First-principles data

| Formula | Space group | System | Method | Remark | Result |
|---|---|---|---|---|---|
| ZrAl2PbO6 | R3 | neutral Zr antisite on the Pb site, 70-atom supercell | r2SCAN | - | mean outward NN displacement Δr around the defect -0.086 Å; largest displacement magnitude among host-lattice atoms 0.235 Å |
| Pb6MgS7 | P-1 | neutral vacancy on the Pb sublattice (site 2 of 3), 28-atom cell, chemical potentials of the pure elements | r2SCAN+SOC | doubtful: it includes the strain energy of another functional's geometry | defect formation energy 2.31 eV |
| MoW2 | - | (101) thin film, approximately 12 Å thick, {310} in cubic notation, with tantalum replacing the outermost tungsten | r2SCAN | - | vacuum work function 3.82 eV |
| Ca6La3AlGa2N3 | C2/m | - | HSE06 | - | near-Fermi-level density of states (DOS, window half-width ≈ 0.4 eV) 0.603 states/eV per atom; formation energy referenced to the P4/mmm phases of Ca2LaAlN and Ca2LaGaN 0.380 meV/atom |
| ZnRh2La2 | - | (001) thin film, thickness: approx. 12 Å, indexing: ordered cell | optB88-vdW | - | near-Fermi-level density of states (DOS, window half-width ≈ 0.2 eV) 0.643 states/eV per atom |
| Al10Ru2NbTaTi2 | I4/mmm | - | r2SCAN | - | formation energy from the elements -0.36 eV/atom |
| Y3BiMo4N12 | C2 | - | r2SCAN | - | volume 15.1 A^3/atom |
| BiScS2 | C2/c | - | PET-OMat-S (machine-learned potential) | - | modulus of rigidity (Hill average) 18.54 GPa; Hill-averaged Young's modulus 50.42 GPa; ν_VRH 0.360; longitudinal sound speed in the polycrystalline material 4.006 km s⁻¹; transverse wave speed cT in a polycrystalline solid 1.876 km s⁻¹; elastic Debye temperature θD 214.8 K |
| Ca3PClIBr | Pmmm | - | r2SCANh | - | calculated energy gap 2.34 eV |
| Hf5Te4 | I4/m | Sc-on-Hf substitution (13-fold site), 1 in every 15 substituted | optB88-vdW | - | near-Fermi-level density of states (DOS, window half-width ≈ 0.4 eV) 0.622 states/eV per atom |
| Zn2Cr3O8 | C2/m | (100) surface, 14.2 Å film | rMS-RPBEl | - | near-Fermi-level density of states (DOS, window half-width ≈ 0.2 eV) 0.172 states/eV per atom; spin polarization near the Fermi level 100 %; highest spin magnetic moment among all atomic sites 2.203 μB |
| (010) W3B surface | Cmcm | 13.8-Å-thick slab | r2SCAN | - | surface formation energy 3.29 J/m^2 |
| Ga7CuBa2 | Cmm2 | Al-on-Ga substitution (site 2 of 5), 1 in every 21 substituted | r2SCAN | - | substitution energy E_sub 0.32 eV |
| Sc4Y2P2As3Sb | Cm | - | PBEsol | - | incompressibility 87 GPa |
| (100) Ga2Ni2Ba surface | I4/mmm | 6.2-Å-thick slab | r2SCAN+rVV10 | - | surface formation energy 1.08 J/m^2 |
| (100) IrV8 surface | I4/mmm | 17.8-Å-thick slab | HSE06 | - | calculated energy gap 0.00 eV |